DFT results

1. ReOsB4 (Pmma): time-dependent LDA energy loss at the strongest EEL peak by time-dependent density functional theory 28.4 eV
2. Rb2AlBiH2 (Imm2), gap: own, wavelength: 589, thickness: 500: r2SCAN with independent particles and r2SCAN's gap high-frequency dielectric constant ε∞ in the independent-particle approximation 5.99
3. zinc phosphorus triselenide (R-3): r2SCAN+rVV10 VB1–VB2 splitting at the VBM 0.68 eV, closest approach in energy of the next band to the lowest conduction band in the vicinity of the CBM 0.80 eV, closest approach in energy of the top valence band to the next lower band around the VBM 0.39 eV, energy separation between the CBM and the opposite-spin conduction band edge 0.00 eV, energy separation between the VBM and the opposite-spin valence band edge 0.00 eV, mean in-plane effective mass of holes mh* 0.46 m_e
4. AgCa2LaS4 (Cmmm): DFT (r2SCAN) ΔEf -1.98 eV atom⁻¹
5. K2CaTiO4 (I-4), wavelength: 1064: at 1064 nm, r2SCAN carried to HSE06's gap by Miller's rule maximum phase-matched d_eff at 1064 nm 2.55 pm/V, NLO FOM d²/n³ (phase-matched, 1064 nm) 1.45 pm²/V², orientationally averaged second-order non-linear coefficient d for a 1064 nm pump 2.16 pm/V, largest second-harmonic d coefficient for all-parallel polarisations at a fundamental wavelength of 1064 nm 2.96 pm/V
6. PdPb2 (Fm-3m): DFT-PBEsol ΔEf -0.16 eV atom⁻¹
7. Ni2Pt3ZnH2 (P4/mmm): DFT-PBE net spin moment 0.00 μ_B/atom
8. MgNbPt (F-43m): DFT-PBE net spin moment 0.00 μ_B/atom
9. Zn4Al4Mo3O16 (P63mc): r2SCANh ΔEf -2.43 eV atom⁻¹
10. YCuS2 (Pnma): r2SCAN, of the electrons alone, at long wavelengths optical anisotropy Δn 0.183, index of refraction (n) 2.679
11. Li2Mo3Ir15 (C2/m): DFT (r2SCAN) R(58.4 nm) from TDDFT 31.0 %, R(30.4 nm) from TDDFT 2.28 %, attenuation length at a wavelength of 58.4 nm from time-dependent DFT 3.9 nm, attenuation length at a wavelength of 30.4 nm from time-dependent DFT 10.6 nm
12. YZn12 (I4/mmm): DFT-PBE net spin moment 0.00 μ_B/atom